{"formula": "hydroxylated α-cristobalite SiO₂(101) (single silanols, 4.9 OH/nm²)", "case": "band of the rock of CH3 bonded to N (the 2nd highest in wavenumber of 3 such; 2 modes per cell) at the reacting site after the step O-Mo(NMe2)3* → O-MoH(NMe2)2* + MeN=CH2 (earlier: Mo(NMe2)4 binds at O-H and loses NMe2 as HNMe2), computational cell 1.6 nm² in area", "xc": "r2SCAN+rVV10", "remark": "not checked against measurements; the product may have lower forms", "out-of-plane IR intensity per cell [km/mol]": 2.1}
{"formula": "otherwise H-covered Si(110)", "case": "band of the antisymmetric Sn-H stretch of SnH3 bonded to Si (one mode per cell) at the reacting site after the step SnH4(g) → SnH3* + H* (at two bonded surface atoms (bare Si and bare Si)), 1.3 nm² cell", "xc": "GGA-PBEsol", "remark": "not checked against measurements; the product may have lower forms", "out-of-plane IR intensity per cell [km/mol]": 0.0}
{"formula": "hydroxylated α-Al2O3(0001), with 15.3 bridging OH per nm²", "case": "band of the symmetric C-H stretch of CH2 bonded to C and Zn (one mode per cell) at the reacting site after the step O-SiMe3* + ZnEt2 → O-ZnEt* + SiMe3Et (earlier: SiMe3(NMe2) binds at O-H and loses NMe2 as HNMe2), 1.4 nm² cell", "xc": "r2SCAN+rVV10", "remark": "not checked against measurements; the product may have lower forms", "out-of-plane IR intensity per cell [km/mol]": 7.5}
{"formula": "amorphous InGaZnO₄ with a surface OH density of 6.9 nm⁻²", "case": "band of the bend of OH bonded to Si (one mode per cell) at the reacting site after the step O-SiH2(NEt2)* + H2O → O-SiH2(OH)* + HNEt2 (earlier: SiH2(NEt2)2 binds at O-H and loses NEt2 as HNEt2), computational cell 1.2 nm² in area", "xc": "rev-vdW-DF2", "remark": "not checked against measurements; one small patch, and a learned potential made the glass; the product may have lower forms", "out-of-plane IR intensity per cell [km/mol]": 3.6}
{"formula": "clean Ir(111)", "case": "band of the rock of CH3 bonded to Si (the 3rd highest in wavenumber of 3 such; one mode per cell) at the reacting site before the step SiMe3* → SiMe2* + Me* (earlier: SiMe3(NMe2) dissociates at its bond to NMe2), computational cell 1.0 nm² in area", "xc": "rev-vdW-DF2", "remark": "not checked against measurements", "out-of-plane IR intensity per cell [km/mol]": 0.0}
{"formula": "(0001)-oriented β-Si₃N₄ with 6.0 NH₂ and 6.0 NH surface species per nm²", "case": "band of the bend of NH bonded to two Si (the lower in wavenumber of 2 such; one mode per cell) at the reacting site before the step N-H* + N-Hf(NH2)3* → (N)2Hf(NH2)2* + NH3 (earlier: HfCl4 binds at N-H and loses Cl as HCl, then NH3 replaces the grafted group's Cl with NH2, releasing HCl (three times)), computational cell 1.5 nm² in area", "xc": "GGA-PBEsol", "remark": "not checked against measurements", "out-of-plane IR intensity per cell [km/mol]": 0.0}
{"formula": "clean Ru(0001)", "case": "band of the wag of CH2 bonded to C and Ru (one mode per cell) at the reacting site after the step Pt(MeCp)Me3 → C9H15Pt* + H* (Pt(MeCp)Me3 dissociates at a C-H bond of the ring's methyl), computational cell 1.0 nm² in area", "xc": "rev-vdW-DF2", "remark": "not checked against measurements; the product may have lower forms", "out-of-plane IR intensity per cell [km/mol]": 2.0}
{"formula": "hydroxylated m-HfO₂(-111) with 2.3 terminal and 2.3 bridging OH groups per nm²", "case": "band of the bend of OH bonded to two Hf (the 3rd highest in wavenumber of 4 such; one mode per cell) at the reacting site after the step O-H* + RuCp2 → O-Ru(C5H5)* + CpH, computational cell 1.3 nm² in area", "xc": "rev-vdW-DF2", "remark": "not checked against measurements; the product may have lower forms", "out-of-plane IR intensity per cell [km/mol]": 5.2}
{"formula": "bare Mo(110)", "case": "band of the antisymmetric deformation of CH3 bonded to three Mo (the higher in wavenumber of 2 such; one mode per cell) at the reacting site after the step InMe3 → InMe2* + Me*, 1.1 nm² cell", "xc": "GGA-PBEsol", "remark": "not checked against measurements; the product may have lower forms", "out-of-plane IR intensity per cell [km/mol]": 0.2}